Q: What does r2SCAN+rVV10, against HSE06's band edges give for Cr incorporated on the Sb sublattice in Sb₈Se₉S₃ (space group P1̄)?
A: The acceptor transition level relative to the valence band maximum is 1.17 eV, the min(ET − EV, EC − ET) for the deepest defect level is 0.32 eV, the defect PL peak position is 0.72 eV and the classical capture barrier height in the configuration coordinate diagram is 0.29 eV.

Task: estimate the r2SCAN+rVV10, against HSE06's band edges result for P incorporated on the Te sublattice in AgMg₂InTe₄ (space group I4̄2m).
Answer: acceptor transition level relative to the valence band maximum 0.56 eV, min(ET − EV, EC − ET) for the deepest defect level 0.56 eV, defect PL peak position 1.27 eV and classical capture barrier height in the configuration coordinate diagram 1.76 eV

Task: estimate the r2SCAN, against HSE06's band edges result for C in an interstitial position in NiSi₆₄ (space group R3̄m).
Answer: acceptor transition level relative to the valence band maximum 0.81 eV and min(ET − EV, EC − ET) for the deepest defect level 0.08 eV

Task: estimate the r2SCAN, against HSE06's band edges result for Ag incorporated on the Be sublattice in Be₂Si₂AsP₃ (space group C2).
Answer: acceptor transition level relative to the valence band maximum 0.53 eV and min(ET − EV, EC − ET) for the deepest defect level 0.53 eV